Simulation summary

crystal  space group  case  functional  workfunction [eV]
PtSbTe  P2$_{1}$3  (001) surface, d$_{slab}$ = 6.5 Å  r2SCAN+SOC  4.66
Y$_{2}$Cr$_{2}$CSi$_{2}$  C2/m  (100) surface, d$_{slab}$ = 4.3 Å  optPBE-vdW  3.90
ZrNi$_{2}$Cu  I4/mmm  (100) surface, d$_{slab}$ = 3.8 Å  r2SCAN  3.85
Hf$_{3}$RhAu$_{2}$Al$_{3}$  P$\bar{6}$2m  (10$\bar{1}$0) surface, d$_{slab}$ = 11.5 Å  MS-B86bl  3.55
VTa$_{2}$NbC$_{4}$  R$\bar{3}$m  (11$\bar{2}$0) surface, d$_{slab}$ = 7.7 Å  HSE12  3.85
Pt$_{3}$Cu  P4/mmm  (110) surface, d$_{slab}$ = 3.9 Å  r2SCAN+SOC  5.55
Hf4C3N  -  (110) film, about 11 Å thick ({100} on the underlying cubic axes), with Si for the outermost C  PBEsol  4.45
CoPt$_{2}$Ni$_{3}$  P$\bar{3}$m1  (10$\bar{1}$0) surface, d$_{slab}$ = 4.6 Å  PBEsol  5.23